First-principles data

Q: What does r2SCAN shifted to the HSE06 gap give for BaAl2O4 (Pnma)?
A: The optical absorption edge at 1 μm⁻¹ (direct transitions only) is 4.45 eV, the computed absorption threshold measured from the band-gap energy is 0.07 eV, the optical absorption edge at 10 μm⁻¹ (direct transitions only) is 6.36 eV, the direct optical absorption coefficient α at λ = 589 nm is 0.00 per μm and the theoretical maximum power conversion efficiency of a 0.5 μm thick solar cell from direct absorption is 0.0 %.

Task: estimate the r²SCAN result for CaIr4Si2 (P42/mnm).
Answer: optical reflectivity R at 450 nm 54 %, optical reflectivity R at 550 nm 50 %, optical reflectivity R at 633 nm 51 % and optical reflectivity R at 650 nm 51 %

Task: estimate the r²SCAN result for Ce4HfO10 (R-3m).
Answer: electron DOS mass mde 19 m_e, effective conduction band density of states (300 K) 2.1e+21 cm^-3, energy separation to the next conduction band 0.01 eV, mh* 2.4 m_e, effective hole mass for density of states calculations 4.3 m_e and Nv at 300 K 2.3e+20 cm^-3

Task: estimate the r2SCAN+rVV10 result for C16H19ClFN (P-1).
Answer: per-atom electron population of the occupied C(2p) states 2.9, band center ε_2p − E_VBM of occupied C states -4.42 eV, per-atom electron population of the occupied H(1s) states 0.7, band center ε_1s − E_VBM of occupied H states -5.27 eV, per-atom electron population of the occupied N(2p) states 3.2 and band center ε_2p − E_VBM of occupied N states -6.78 eV

Task: estimate the HSE result for Sr2Co2O5 (P4/mmm).
Answer: computed electronic band gap 2.53 eV

Q: What does r²SCAN give for CaIrPtSi2 (P4/nmm) (remark: metallic, and in good metals electrons carry most of the heat)?
A: The ratio of bulk modulus to shear modulus is 2.33, the speed of longitudinal sound waves is 5.05 km s⁻¹, the shear wave velocity is 2.64 km s⁻¹, the mean acoustic wave velocity is 2.95 km s⁻¹, the ΘD is 342 K and the minimum lattice contribution to the thermal conductivity is 0.87 W/(m K).

Task: estimate the r2SCAN+rVV10 result for CsMgAuS2 (Cmme).
Answer: ΔEf -1.22 eV atom⁻¹

Task: estimate the r2SCAN+rVV10 result for Ra3Sc2S6 (I4/mmm).
Answer: energy above hull (E_hull) 0.0 meV/atom, cohesive energy 5.20 eV atom⁻¹, calculated density 5.05 g/cc and ΔEf with SOC -2.302 eV atom⁻¹